Task: estimate the DFT-PBEsol result for SiN2 (space group Pa-3).
Answer: lowest q = 0 optical phonon frequency ν_opt (minus sign if imaginary) 402.2 cm⁻¹, mean phonon thermal conductivity κph at a temperature of 300 K 214.4 W/(m K) and average κL at 300 K (isotopically pure) 232.0 W/(m K)

Task: estimate the DFT (r2SCAN) result for cubic Y2CuGa (space group No. 225).
Answer: V/N 22.0 Å3/atom